{"compound": "Ag2CdGeSeSTe2", "space_group": "Cm", "method": "HSEsol", "calculated energy band gap [eV]": 0.42}
{"compound": "Ti6Ga2C", "space_group": "P4/mmm", "system": "+2% [001] uniaxial strain", "method": "r²SCAN", "lowest optical phonon frequency at Γ (imaginary shown as negative) [cm-1]": 136.1}
{"compound": "Sc2InAlN4", "space_group": "C2/m", "system": "-1.6% [100] uniaxial strain", "method": "GGA-PBEsol", "remark": "without LO-TO splitting", "highest-frequency Γ mode without LO–TO splitting [cm-1]": 654}
{"compound": "InAl2N3", "space_group": "P3m1", "system": "-3% [0001] uniaxial strain", "method": "PBEsol+D3(BJ)", "strain energy per atom [meV/atom]": 11.46, "uniaxial tensile stress (negative in compression) [GPa]": -10.10}
{"compound": "Cd2AsCl", "space_group": "I-42d", "method": "PET-OMAD-S (machine-learned potential)", "G_Hill [GPa]": 8.61, "Young's modulus E in the Hill approximation [GPa]": 23.80, "elastic modulus C11 [GPa]": 35.97, "elastic modulus C12 [GPa]": 30.66, "elastic modulus C13 [GPa]": 30.81, "elastic modulus C33 [GPa]": 52.91}
{"compound": "LaGaOS2", "space_group": "Pbcm", "method": "r²SCAN", "formation energy [eV per atom]": -2.17}
{"compound": "V3Se2", "space_group": "I4/mmm", "method": "vdW-DF3-opt1", "volume [Å^3/atom]": 16.2}
{"compound": "Ag2In", "space_group": "Cmcm", "system": "(001) in-plane biaxial strain of +0.75%", "method": "HSE06", "remark": "without LO-TO splitting", "highest-frequency Γ mode without LO–TO splitting [cm-1]": 154}
{"compound": "Ta3V3Se4", "space_group": "Amm2", "method": "r²SCAN", "remark": "doubtful: it includes the strain energy of another functional's geometry", "formation energy [eV per atom]": -0.56}
{"compound": "LiBa2AgSb2", "space_group": "P-6m2", "method": "HSE06", "calculated minimum direct band gap [eV]": 1.245, "reciprocal of the direction-averaged inverse hole effective mass [m0]": 0.145}
{"compound": "Sr2K2NiO2Te2", "space_group": "I4/mmm", "method": "r2SCAN+rVV10", "remark": "not the ground state", "formation energy [eV per atom]": -1.53}
{"compound": "LiLu2RuO6", "space_group": "P21/c", "system": "at the lattice parameters of LiLa2RuO6", "method": "HSE06", "calculated energy band gap [eV]": 2.42}
{"compound": "In2GaAuO6", "space_group": "P-1", "method": "r2SCAN0+SOC", "volume [Å^3/atom]": 11.3}
{"compound": "MgSc2Zr", "space_group": "P4/mmm", "method": "LDA", "average DOS within approximately ±0.2 eV of the Fermi level [states/eV per atom]": 1.202, "average Fermi velocity [10⁵ m/s]": 2.134}
{"compound": "Mg3Mn3Se4Te2", "space_group": "P3m1", "method": "GGA-PBEsol", "remark": "not the ground state", "volume [Å^3/atom]": 27.3}
{"compound": "B5N3PAs", "space_group": "Imm2", "system": "(100) in-plane biaxial strain of +1.5%", "method": "B3PW91", "calculated minimum direct band gap [eV]": 1.830}
{"compound": "NbO", "space_group": "Pm-3m", "system": "(110) in-plane biaxial strain of +2%", "method": "LDA", "average DOS within approximately ±0.2 eV of the Fermi level [states/eV per atom]": 0.404, "strain energy per atom [meV/atom]": 14.58, "mean in-plane stress (negative in compression) [GPa]": 9.751}
{"compound": "Al3P2As", "space_group": "P3m1", "method": "GGA-PBEsol", "elastic modulus C13 [GPa]": 43.13, "elastic modulus C33 [GPa]": 158.1, "elastic modulus C44 [GPa]": 38.61, "Poisson's ratio (Voigt–Reuss–Hill average)": 0.272, "empirical Vickers hardness estimate [GPa]": 6.635, "longitudinal wave velocity of the polycrystalline aggregate [km s⁻¹]": 7.021}
{"compound": "TiTe2", "space_group": "P63mc", "method": "rVV10+SOC", "average DOS within approximately ±0.2 eV of the Fermi level [states/eV per atom]": 0.552}
{"compound": "CaAu2Al", "space_group": "R-3m", "method": "r²SCAN", "density [g/cm3]": 8.832, "mean nearest-neighbour distance [Å]": 2.769, "lattice constant a [Å]": 4.449, "cell length c [Å]": 15.17, "avg. NN distance at the Au site (7 neighbors) [Å]": 2.805}
{"compound": "In2GaN3", "space_group": "P-3m1", "system": "-1.5% [0001] uniaxial strain", "method": "GW (G0W0 from HSE06)", "calculated energy band gap [eV]": 1.58}
{"compound": "TaAu", "space_group": "Cmme", "method": "LDA", "volume [Å^3/atom]": 16.9}
{"compound": "Ba2Cd2Au4ZnHg", "space_group": "C222", "method": "r²SCAN", "volume [Å^3/atom]": 25.2}
{"compound": "ordered Hg0.2Zn0.8Te", "space_group": "I-4m2", "system": "at p = 4 GPa", "method": "Stillinger-Weber (force field)", "volume [Å^3/atom]": 27.4}
{"compound": "Sc2FeCuCo4C2", "space_group": "I4/mmm", "system": "at p = 4 GPa", "method": "GGA-PBEsol", "remark": "without LO-TO splitting", "highest-frequency Γ mode without LO–TO splitting [cm-1]": 742}
{"compound": "InAlAsSb", "space_group": "Pmmn", "method": "PET-OMAD-S (machine-learned potential)", "remark": "doubtful: it relaxed to a cell whose proportions differ from the given one's by over 8%", "volume [Å^3/atom]": 22.4}
{"compound": "gamma-TiCu", "space_group": "P4/nmm", "system": "+1.5% biaxial strain in the (110) plane", "method": "r²SCAN", "average DOS within approximately ±0.2 eV of the Fermi level [states/eV per atom]": 0.588, "average Fermi velocity [10⁵ m/s]": 3.907, "strain energy per atom [meV/atom]": 5.298, "mean in-plane stress (negative in compression) [GPa]": 3.809}
{"compound": "Ga2Te5", "space_group": "I4/m", "system": "+2.25% [100] uniaxial strain", "method": "HSE12", "lowest optical phonon frequency at Γ (imaginary shown as negative) [cm-1]": 63.69}
{"compound": "CaB2Se4", "space_group": "Cccm", "method": "r2SCAN+rVV10", "volume [Å^3/atom]": 20.7}
{"compound": "ScAu4In", "space_group": "Cmmm", "system": "at the lattice parameters of YAu4In", "method": "optB86b-vdW", "calculated energy band gap [eV]": 0.00}
{"compound": "MgHgS2", "space_group": "P-4m2", "method": "HSE06", "calculated energy band gap [eV]": 2.11}
{"compound": "MgCdZn2TeS3", "space_group": "Cm", "method": "SevenNet-0+D3(BJ) (machine-learned potential)", "bulk elastic modulus [GPa]": 58}